Calculated properties

| Compound | Space group | Case | Method | Remark | Result |
|---|---|---|---|---|---|
| Ba2 In1 O5 Y1 | Cmc2₁, #36 | - | r²SCAN | - | rms displacement along one axis at 298 K (Ba) 0.091 Å; rms displacement along one axis at 298 K (Y) 0.075 Å; rms displacement along one axis at 298 K (In) 0.081 Å; rms displacement along one axis at 298 K (O) 0.093 Å |
| B1 Co1 | Pnma, #62 | conduction-band electrons | r2SCAN + spin-orbit coupling | The undoped crystal's own electrons and holes change the coefficient by 10 μV/K or more up to 10²⁰ per cm³ at 300 K, up to 10²¹ at 600 K and up to 10²¹ at 900 K, and the second set's often at heavier doping and lower temperature too. Those values, of which some even have their sign reversed, hang on the overlap, and on giving electrons and holes the same relaxation time. r2SCAN can close a real gap. HSE06 gives these bands a gap of 0.11 eV | Seebeck coefficient at 600 K (doping 1e+18 per cm³) -9 μV/K; Seebeck coefficient at 600 K (doping 1e+19 per cm³) -10 μV/K; Seebeck coefficient at 600 K (doping 1e+20 per cm³) -20 μV/K; Seebeck coefficient at 600 K (doping 1e+21 per cm³) -89 μV/K |
| Gd5 Lu3 O12 | I2₁2₁2₁, #24 | T/K = 300 | r²SCAN | - | median free path (heat carriers) 140 nm; median speed (heat carriers) 2.6 km/s; median lifetime (heat carriers) 45 ps |
| Mg4 Se1 Te3 | R3m, #160 | - | HSE06 | - | electronic permittivity 4.79; refractive index 2.19; birefringence 0.002; reflectance below the gap 0.139; electronic polarisability 33.5 Å³ per formula unit |
| ScAl3N4 | Cm | - | r²SCAN | signs depend on the cell's orientation | piezoelectric stress coefficient (e31) -0.82 C/m²; piezoelectric stress coefficient (e32) 0.33 C/m²; piezoelectric stress coefficient (e33) 0.10 C/m²; piezoelectric stress coefficient (e35) -0.33 C/m² |
| B3 BeS | - | conduction-band electrons | r2SCAN + spin-orbit coupling | - | highest power factor over relaxation time (300 K) 8.7 ×10¹⁰ W/(m K² s); highest power factor over relaxation time (600 K) 24 ×10¹⁰ W/(m K² s); highest power factor over relaxation time (900 K) 44 ×10¹⁰ W/(m K² s) |
| Co1 I2 O6 | P2₁, #4 | T/K = 600 | r²SCAN | - | lattice thermal conductivity within one 100 nm grain (a) 1.4 W/(m K); lattice thermal conductivity within one 100 nm grain (b) 0.76 W/(m K); lattice thermal conductivity within one 100 nm grain (c) 1.3 W/(m K) |
| Ca1 La2 O6 Pt1 | P2₁/c, #14 | hole carriers | HSE06 + spin-orbit coupling | The holes are so heavy that they may hop rather than move in bands, which the calculation assumes | highest power factor over relaxation time (300 K) 6.2 ×10¹⁰ W/(m K² s); highest power factor over relaxation time (600 K) 8.2 ×10¹⁰ W/(m K² s); highest power factor over relaxation time (900 K) 7.9 ×10¹⁰ W/(m K² s) |
| B1 H4 N1 O8 P2 Zn1 | P1̄, #2 | - | r²SCAN | - | strongest Raman line 3160 cm-1; strongest Raman line percent of area 11; strongest Raman line efficiency 23 ×10⁻⁹ per cm per sr; total Raman efficiency 200 ×10⁻⁹ per cm per sr; mean electronic permittivity 2.43 |
| Ba2 F2 O9 Ti4 | C2/m, #12 | - | r²SCAN | - | mean phonon frequency (Ba) 106 cm-1; mean phonon frequency (Ti) 310 cm-1; mean phonon frequency (O) 421 cm-1; mean phonon frequency (F) 265 cm-1 |
| MgZnSe2 | I-42d | electrons | r2SCAN + spin-orbit coupling | - | Seebeck coefficient at 900 K (doping 1e+18 per cm³) -420 μV/K; Seebeck coefficient at 900 K (doping 1e+19 per cm³) -229 μV/K; Seebeck coefficient at 900 K (doping 1e+20 per cm³) -82 μV/K |
| O1 S1 Sr1 Zn1 | Cmc2₁, #36 | - | r²SCAN | - | isochoric specific heat at 298 K 0.438 J/(g K) |